Simulation summary

Calculations on the reaction pyridine → C5H4N* + H* (by C-H scission, with the H going to the surface's N) on bare TiN(100) (1.16 nm² cell) with r2SCAN+rVV10 (remark: its electronic state is in doubt) yield a QTAIM charge of the reacting Ti atom at the transition state of 1.85 e, a QTAIM charge of the reacting N atom at the transition state of -1.71 e, a QTAIM charge of the reacting C atom at the transition state of 0.14 e and a QTAIM charge of the reacting H atom at the transition state of 0.33 e.

With r2SCAN+rVV10, we obtain for the reaction Si(nPr)(OMe)3 → Si(nPr)(OMe)2* + OMe* (Si(nPr)(OMe)3 = trimethoxy(propyl)silane) on pristine C54-TiSi2(001) (1.57 nm² cell) (remark: the slab has a lower form) a QTAIM charge of the reacting Ti atom at the transition state of 1.44 e, a QTAIM charge of the reacting Si atom at the transition state of 2.25 e and a QTAIM charge of the reacting O atom at the transition state of -1.25 e.

With r2SCAN+rVV10, we obtain for the reaction [C6H6N]* + MoO2Cl2 → Cl* + [C6H6N]MoO2Cl at a full inhibitor layer of aniline (bound by aniline + OH* → C6H6N* + H2O; 2.7 per nm²), less one molecule per cell, on a-TiO2 slab with 4.1 surface OH per nm² (1.46 nm² cell) (remark: an unconfirmed saddle; one patch of a glass that a learned potential made) a QTAIM charge of the reacting Ti atom at the transition state of 2.29 e, a QTAIM charge of the reacting N atom at the transition state of -1.28 e, a QTAIM charge of the reacting Mo atom at the transition state of 2.51 e and a QTAIM charge of the reacting Cl atom at the transition state of -0.53 e.